When interstitial Cu diffusion in ordered zinc-blende SiGe (net charge 0, unpaired electrons: 1) is calculated with HSE06 (remark: At the lowest form or the saddle a carrier is only weakly bound, and spreads over much of the supercell; The lowest form's or the saddle's largest moves, in the smaller cell and then in HSE06, add up to over 0.8 Å, so HSE06's value is less sure), the migration barrier in all three dimensions is 0.39 eV.